formula, symmetry, system, theory, remark, surface energy [J/m²]
rhombohedral K2LiAlF6, #166, "(11-20) facet, terminated by 2 F over K2LiAlF2", r2SCAN meta-GGA, -, 0.49
Ni2GeSi, #11, "(001) facet, terminated by Ge over Ni", r2SCAN meta-GGA, -, 1.43
Ba5LaS6, #12, "(10-1) facet, terminated by S over Ba5LaS4", r2SCAN+rVV10, -, 0.52
ScInO3, R-3, "(10-14) surface, ending in O over 2 O", r2SCAN meta-GGA, -, 1.48
FeSn(PO4)2, #11, "(10-1) facet, terminated by 2 O over SnO", r2SCAN+U, -, 0.69
orthorhombic SrSnO3, Pnma, "(100) surface, ending in O over SrSnO", r2SCAN meta-GGA, -, 1.44
Ta3Pd2, #139, "(101) facet, terminated by a half layer of Ta over Pd, Ta and Ta", r2SCAN meta-GGA, -, 2.72
Ta5Al3C, #193, "(0001) facet, terminated by a half layer of Ta2C over Ta3Al3", r2SCAN meta-GGA, -, 2.83
Sr2VN3, #15, "(021) facet, terminated by Sr over N, Sr (out of SrN), N (out of SrN), V, N and SrN", r2SCAN meta-GGA, -, 1.21
Y2ScCrS6, #14, "(010) facet, terminated by S over S and Y", r2SCAN meta-GGA, -, 0.88
rock-salt YS, -, "(110) facet, terminated by YS over YS", r2SCAN meta-GGA, -, 1.15
ZnTi6N4, #63, "(010) facet, terminated by 2 Ti over Zn", r2SCAN meta-GGA, -, 2.64
barite-type PbSO4, -, "(210) facet, terminated by O over O and PbSO2", r2SCAN meta-GGA, -, 0.31
UPt4Au, #216, "(100) facet, terminated by a half layer of Au over 2 Pt", r2SCAN meta-GGA, -, 1.77
Co2B, #62, "(001) facet, terminated by Co over B", r2SCAN meta-GGA, -, 2.49
ErCd3, #63, "(001) facet, terminated by ErCd3 over ErCd3", r2SCAN meta-GGA, -, 0.93
Bi2OS2, #36, "(010) facet, terminated by S over Bi", r2SCAN meta-GGA, -, 0.35
CePd2As2, #139, "(101) facet, terminated by As over Pd", r2SCAN meta-GGA, -, 1.03
BaNd2PtO5, #127, "(100) facet, terminated by Nd over 2 O", r2SCAN meta-GGA, "The ionisation energy lies outside the usual range, so it may be wrong", 1.68
TlErS2, R-3m, "(0001) surface, ending in half a plane of Tl over S", r2SCAN+rVV10, -, 0.33
Al4Cr2O9, #165, "(01-11) facet, terminated by a half layer of O over Al, a half layer of O and O", r2SCAN+U, -, 2.12
Pt2AuZn4, #65, "(110) facet, terminated by a half layer of Zn over Zn and Pt", r2SCAN meta-GGA, -, 1.30
YCu2, Imma, "(001) surface, ending in 2 Cu over Y", r2SCAN meta-GGA, -, 1.43
HfAl2Ge, I4/mmm, "(101) surface, ending in half a plane of Ge over Al", r2SCAN meta-GGA, -, 1.34
Tm3Ir, Pnma, "(100) surface, ending in 2 Tm over Ir", r2SCAN meta-GGA, -, 1.21
rock-salt HoSe, Fm-3m, "(110) surface, ending in half a plane of HoSe over HoSe", r2SCAN meta-GGA, -, 0.84
MgZnO2, #33, "(010) facet, terminated by MgZnO2 over MgZnO2, pattern: 1 of 2 that end so", r2SCAN meta-GGA, -, 1.35
YNiAl4, Cmcm, "(100) surface, ending in YNiAl4 over YNiAl4", r2SCAN meta-GGA, -, 1.54
YAlSi, #63, "(001) facet, terminated by a half layer of Al over YSi", r2SCAN meta-GGA, -, 1.26
β-Ga2O3, #12, "(20-1) facet, terminated by a half layer of Ga over 2 O", r2SCAN meta-GGA, -, 0.96
Ag2NiRhF8, #10, "(010) facet, terminated by a half layer of NiF2 over Ag", r2SCAN meta-GGA, -, 0.55
NpRu2, #227, "(100) facet, terminated by a half layer of Np over 2 Ru", r2SCAN meta-GGA, -, 1.90